Formula & Symmetry & Case & Method & Remark & Result \\
\hline
D022 titanium trialuminide & I4/mmm, no. 139 & ε_[110] = -1.6%, uniaxial & LDA & - & volume 15.0 Å³/atom \\
TiSn3S8 & Cmmm, no. 65 & 1.5 GPa & SCAN & - & density of states within about 0.4 eV of the Fermi level 0.324 states/eV per atom \\
GeGaSbTe4 & - & atomically thin sheet & RPBE+SOC & doubtful & ionization energy 4.84 eV \\
Pb2SiSe4 & P21/c & +1.5% biaxial strain in the (001) plane & PBEsol & - & calculated band gap 1.53 eV \\